Calculated properties

lithium calcium silicate (No. 8) by r²SCAN (remark: without LO-TO splitting) → highest zone-center phonon 947 cm-1
Li2HgO2 (I4/mmm) by r²SCAN+D4 (remark: without LO-TO splitting) → highest zone-center phonon 667 cm-1